DFT results

Zn4Cd2S3TeSe2 [Cm]
functional: r²SCAN
excess enthalpy over a mechanical mixture of Cm Cd2Zn4S3Te3 and Cm Cd2Zn4S3Se3: 16.77 meV/atom

(110) WGeSi surface [I4mm], 4.6 Å film
functional: GGA-PBEsol
specific surface energy: 2.1 J/m²

(0001) β-MoSi2 surface, 11.0 Å film
functional: PET-MAD-S 1.6 (machine-learned potential)
specific surface energy: 1.9 J/m²

AlGa2In2As3P2 [Cm]
functional: PBE+D3
calculated E_gap: 0.5 eV

tetragonal TiSrO3 [I4/mcm], N_{O} (6-fold site), 16.7% N
functional: LDA
length of lattice vector a: 5.451 Å
c: 7.849 Å
avg. dopant–NN distance (2 neighbors): 1.973 Å
volume change per atom: 1.874 %

AgCuAl3 [P3m1]
functional: GGA-PBE
length of lattice vector a: 4.256 Å
c: 5.272 Å
crystal density: 5.066 g/cm^3
average nearest-neighbor distance ⟨dNN⟩: 2.528 Å
shortest nearest-neighbor distance: 2.484 Å

CdPbTe2 [R3m], isolated sheet, 1 layer
functional: PBE+D3(BJ)
heat of formation: 0.0 eV per atom

δ′-NbN [P63/mmc], neutral N interstitial, 36-atom cell, N-rich
functional: r²SCAN
defect formation enthalpy ΔHf: 4.3 eV

NbTaPdSe6 [Cm]
functional: rev-vdW-DF2
DOS within ~0.4 eV of EF: 0.220 states/eV per atom

β-Sn3N4 [P63/m]
functional: LDA
heat of formation: 0.0 eV per atom

BaK3 [Fm-3m]
functional: LDA
DOS within ~0.4 eV of EF: 1.159 states/eV per atom
enthalpy of mixing ΔH_mix with respect to pure Im-3m potassium and Im-3m barium: 131.4 meV/atom

Sn2GeSiO8 [Imm2]
functional: GGA-PBEsol
remark: doubtful: it includes the strain energy of another functional's geometry
heat of formation: -1.9 eV per atom